Simulation summary

When the Sc2MoO6(11-20) surface (P321) (on: anion) is calculated with r2SCAN meta-GGA, the adsorption energy of H on an anion is -0.48 eV. We ran r2SCAN+U on the (001) surface of La2MoO6 (I41/acd) (on: anion) and found that its adsorption energy of H on an anion is 0.18 eV. We ran r2SCAN+U on the thulium orthoferrite(121) surface (Pnma) and found that its adsorption energy of H on an anion is -1.35 eV. We ran r2SCAN meta-GGA on the calcium orthoplumbate(111) surface (Pbam) and found that its adsorption energy of H on an anion is -1.13 eV. When the Mg2Ni2Ta2O9(0001) surface (P-3c1) is calculated with r2SCAN+U, the adsorption energy of H on an anion is 0.39 eV. We ran r2SCAN+U on the layered lithium chromium oxide(0001) surface and found that its adsorption energy of H on an anion is 1.48 eV. When the Na3MoO4(10-1) surface (P-1) is calculated with r2SCAN+U, the adsorption energy of H on an anion is -0.01 eV. We ran r2SCAN+U with 1 eV on Fe on the (121) surface of NdFeO3 (Pnma) (on: anion, u: Fe 1) and found that its adsorption energy of H on an anion is -0.78 eV. When the (100) face of behierite (tantalum borate) (on: anion) is calculated with r2SCAN meta-GGA, the adsorption energy of H on an anion is 0.51 eV. We ran r2SCAN+U with 1.5 eV on Mo on the (010) surface of CaLaCrMoO6 (Pc) (on: anion, u: Mo 1.5) and found that its adsorption energy of H on an anion is -0.64 eV. When the Ba2V3O9(010) surface (Cc) is calculated with r2SCAN+U, the adsorption energy of H on an anion is -0.62 eV. We ran r2SCAN+U with 4 eV on Fe on the iron orthogermanate(001) surface (Fd-3m) (on: anion, u: Fe 4) and found that its adsorption energy of H on an anion is -1.66 eV.